Within PBEsol+DMFT, Hf₅MnRh₄ in P4/mmm is found to have a maximum PM-phase persistent d-shell moment of 0.116 μ_B, a largest equal-time local magnetic moment of any d shell of 1.754 μ_B and an effective mass enhancement of 1.087.
Within DFT (LDA), neutral Cuᵢ in MnSb₄Se₇ in C2/m (36-atom host supercell, chemical potentials taken from the elemental phases) (remark: not the ground state; doubtful: it includes the strain energy of another functional's geometry) is found to have a formation energy E_f of 0.44 eV.
Within BEEF-vdW, the Ru₂RhPt (110) surface in P4mm (film thickness 5.7 Å) is found to have a surface energy per unit area of 2.53 J m⁻².
the MgScAu₂Si₂ (112̄0) surface in P6̄m2 (film thickness 8.4 Å) was studied in DFT-PBEsol, where its surface energy per unit area equals 1.49 J m⁻².
Within vdW-DF-cx, the MgHf₄Zn (110) surface in P4/mmm (film thickness 8.9 Å) is found to have a work function φ of 3.45 eV.
A thin (101)-oriented layer of Ra₂TeH₂ (around 8 Å in thickness, indices relative to the ordered structure's axes, outermost H exchanged for Cl) was studied in DFT-r2SCAN, where its calculated VBM–CBM gap equals 2.69 eV.
Within DFT-r2SCAN, NbCuTe₂ in P2₁/m is found to have a smallest interatomic separation of 2.511 Å.
Neutral Auᵢ in CaAu₂ in Imma (periodic cell with 24 atoms) was studied in DFT-PBEsol, where its electronic DOS in a window of about ±0.4 eV centered on the Fermi energy equals 0.325 states/eV per atom.